β-Si3N4(0001) surface with 6.0 NH2 and 6.0 NH groups per nm², surface N atom (bonded to 2 Si, and to Si of the adsorbate; 1.3 Å below the adsorbate-free surface's top heavy atom) beside the adsorbed product of the step N-H* + N-SiCl3* → (N)2SiCl2* + HCl (earlier: SiCl4 binds at N-H and loses Cl as HCl), adsorbate coverage of 0.67 per nm² | r2SCAN+rVV10 (remark: the product may have lower forms) | shortest N–Si bond length: 1.77 Å | longest N–Si bond length: 1.79 Å | bond length between surface N and adsorbate Si: 1.71 Å
pristine (001) facet of C54-type TiSi2, N atom (in H7NSi3; bonded to 3 Si, and to Ti of the surface) of reacted trisilylamine (split into H8NSi3 (on Si and Ti) and H (on Si and Ti)), adsorbate coverage of 0.64 per nm² | r2SCAN+rVV10 (remark: the thin slab distorts; the surface is metastable, as it has a lower form; other products may be lower) | shortest N–Si bond length: 1.73 Å | longest N–Si bond length: 1.93 Å | d(N–Ti_surf): 2.44 Å | vertical distance above the highest heavy atom of the adsorbate-free surface: 1.9 Å
p(2×2) asymmetric-dimer reconstruction of clean Si(100), N atom (bonded to 3 Si of the surface) of reacted NF3 (split into N (on Si) and 3 × F (on Si)), adsorbate coverage of 0.85 per nm² | r2SCAN+rVV10 (remark: other products may be lower) | shortest adsorbate–surface N–Si distance: 1.71 Å | longest N–Si bond length to the surface: 1.80 Å | vertical distance above the highest heavy atom of the adsorbate-free surface: -0.5 Å
clean (100) facet of the cubic polymorph of TaN (distorted structure), N atom (in H4NSi2; bonded to 2 Si, and to Ta of the surface) of reacted trisilylamine (split into SiH2 (on N and Ta), 3 × H (on Ta) and H4NSi2 (on N and Ta)), adsorbate coverage of 0.65 per nm² | r2SCAN+rVV10 (remark: the thin slab distorts; the surface is metastable, as it has a lower form; other products may be lower) | shortest N–Si bond length: 1.68 Å | longest N–Si bond length: 1.71 Å | d(N–Ta_surf): 2.13 Å | vertical distance above the highest heavy atom of the adsorbate-free surface: 1.5 Å
bare NiSi (010) substrate (Pnma axes, b < a, c), N atom (bonded to 2 Si and 2 Ni of the surface) of reacted NO (split into N (on Ni and Si) and O (on Si)), adsorbate coverage of 0.89 per nm² | r2SCAN+rVV10 (remark: the thin slab distorts; the surface is metastable, as it has a lower form; other products may be lower) | shortest adsorbate–surface N–Si distance: 1.73 Å | longest N–Si bond length to the surface: 1.76 Å | shortest adsorbate–surface N–Ni distance: 1.98 Å | longest N–Ni bond length to the surface: 2.24 Å | vertical distance above the highest heavy atom of the adsorbate-free surface: 0.5 Å